First-principles data

Task: estimate the DFT (r2SCAN) result for a Zn atom (bonded to 4 O; 3.01 Å from the defect) at an O vacancy holding one H (charge -1; as H on metal; the missing O was bonded to 2 In, 1 Ga and 1 Zn; nearest metals In at 1.9 Å, Ga at 1.9 Å, Zn at 2.0 Å, In at 2.7 Å and Ga at 3.6 Å) in a-InGaZnO4 model prepared by cooling at 270 K/ps (remark: such values missed their lab check; a learned potential made the glass; it may ionize in a larger cell; metals trap two of the electrons, and in HSE06 such forms are almost never as stable as charge +1).
Answer: ⁶⁷Zn C_Q 23.9 MHz and EFG asymmetry parameter η 0.85